- orthorhombic Ag1 Ga1 Mg2 S4(120) slab (space group Pmn2_1, #31): DFT-r2SCAN specific surface energy 0.53 J m-2
- Ca3CuNi4(SO4)8 (space group P-1), (100) surface: r²SCAN+U specific surface energy 0.48 J m-2
- Y6Ga3O2 (space group I4/mmm), (102) surface: r²SCAN+rVV10 specific surface energy 1.27 J m-2
- chalcopyrite ZnSiAs2(100) slab: r²SCAN+rVV10 specific surface energy 1.05 J m-2
- Li2MoO4 (space group R-3), (11-20) surface: DFT-r2SCAN specific surface energy 0.46 J m-2
- Hf2CS MAX phase (space group P63/mmc), (0001) surface: DFT-r2SCAN specific surface energy 1.63 J m-2
- trigonal Cl6 Mo1 Na3(10-11) slab (space group P-31c, #163): r²SCAN+U+rVV10 specific surface energy 0.32 J m-2
- monoclinic Ba2 Bi1 La1 O6(100) slab (space group C2/m, #12): r²SCAN+rVV10 specific surface energy 1.10 J m-2
- hexagonal Fe3 Sc2 Si1(10-13) slab (space group P6_3/mmc, #194): DFT-r2SCAN specific surface energy 2.07 J m-2
- MnFe4 (space group Fmmm), (012) surface: DFT-r2SCAN specific surface energy 2.23 J m-2
- rhombohedral Bi1 Lu1 O3(11-20) slab (space group R3c, #161): DFT-r2SCAN (remark: perhaps lowered by a distortion) specific surface energy 0.97 J m-2
- LiLa20Ag3S32 (space group I-4), (312) surface: DFT-r2SCAN specific surface energy 0.64 J m-2
- CaMgZn (space group Amm2), (100) surface: DFT-r2SCAN specific surface energy 0.81 J m-2
- orthorhombic Ag1 Cu2 Y2(041) slab (space group Cmmm, #65): DFT-r2SCAN specific surface energy 1.12 J m-2
- Ca5Si3 (space group I4/mcm), (103) surface: DFT-PBEsol specific surface energy 0.92 J m-2
- Na8TbPaMo8O32 (space group I-4), (301) surface: DFT-r2SCAN (remark: perhaps lowered by a distortion) specific surface energy 0.49 J m-2